Calculated properties

According to DFT-PBEsol, a neutral Sc vacancy (site 1 of 4) in Sc5Al3N8 (P4mm) (32-atom cell) has a calculated gap between filled and empty levels of 0.000 eV.